Calculated properties

HSE06 run on HgSbP (space group R3m) finished: computed band gap = 0.00 eV
MACE-MPA-0 (machine-learned potential) run on Ta2Ti2Ir3Rh (space group #69) finished: mean atomic volume = 15.5 Å^3/atom
r²SCAN run on VS2 (space group #205) finished: mean atomic volume = 17.1 Å^3/atom
HSE06 run on Nb4Li3 (space group #191) finished: lowest ω_opt(Γ) (< 0 if imaginary) = -132.2 1/cm
r²SCAN run on FrCuS (space group #63) finished: CBM effective mass = 0.37 m₀
SOGGA11 run on In6AlN7 (space group #119) (remark: doubtful: it includes the strain energy of another functional's geometry) finished: E_form = 0.08 eV per atom
r²SCAN run on CaZrPt2 (space group #123) finished: intrinsic resistivity at 300 K = 18.6 μΩ cm
PBEsol run on ScNbV4 (space group F-43m) (remark: doubtful: the cell is unstable against strain in DFT) finished: elastic stiffness c11 = 115.2 GPa, elastic stiffness c12 = 172.5 GPa, elastic stiffness c44 = 10.14 GPa